Simulation summary

| Formula | Symmetry | System | Method | Result |
|---|---|---|---|---|
| cadmium mercury sulfide CdHg2S3 | Imm2 | - | mBJ | hole effective mass m_h* harmonically averaged over directions 0.350 m0 |
| Ba3Sn2TiO9 | P4/mmm | - | DFT-PBEsol | hole effective mass m_h* harmonically averaged over directions 1.387 m0 |
| SnSi4Ge5 | I-4 | +1% uniaxial strain along [001] | GFN1-xTB (tight binding) | hole effective mass m_h* harmonically averaged over directions 0.166 m0; ΔE vs. the undeformed cell 0.540 meV per atom; uniaxial stress (+ tensile, − compressive) 0.727 GPa |
| magnesium zinc oxide MgZnO2 | P-6m2 | -2.25% biaxial strain in the (10-10) plane | PBE+U | hole effective mass m_h* harmonically averaged over directions 1.075 m0; ΔE vs. the undeformed cell 6.333 meV per atom; direction-averaged in-plane stress σ_ip (positive for tension) -3.939 GPa |